{"compound": "V₃Ta₂C₄", "space_group": "C2/m", "system": "dilute limit of As doping", "method": "LDA", "heat of solution of As on C's site [eV]": 1.94, "heat of solution of As on C's site at saturation [eV]": 3.06, "change of volume by one atom of As on C's site [Å³]": 11.4}